compound	case	theory	remark	lattice strain along a if the cell were freed [%]	fractional change in lattice parameter b upon cell relaxation [%]	relaxed-cell strain along the normal to the ab plane [%]	Δa/a per unit doping concentration [Å³]	calculated change in Eg due only to the lattice strain from the dopants [eV]
β-phase Ga2O3 (C2/m) at a doping level of 1.6×10²¹ cm⁻³ (As substituting for 4.17% of the Ga atoms)	periodic array of neutral dopants, site beside 6 O, at the undoped r2SCAN lattice, site symmetry m	r²SCAN	not checked against measurements; another form is close in energy, and other methods may prefer it	0.697	0.417	0.277	2.92	-0.109